| Crystal | System | Theory | Shortest bond distance around Al at the energetically preferred domain-wall site [angstrom] | Al Bader charge at the energetically favoured wall site [e] | Shortest Al bond length in the preferred domain [angstrom] | q_Bader(Al) in the preferred domain [e] |
|---|---|---|---|---|---|---|
| Al in place of Hf paired with a vacancy of O at the 180° domain wall on (010) in polar orthorhombic (Pca21) HfO2 | with the tetragonal pattern kept and the polar layers in register, charge +1, defect at (0, 0, 0) and (0.25, -0.25, 0.25) of the non-polar parent's cell, 3-fold O site, one defect per 53 Å² of wall | r²SCAN+rVV10 | 1.81 | 2.59 | 1.83 | 2.59 |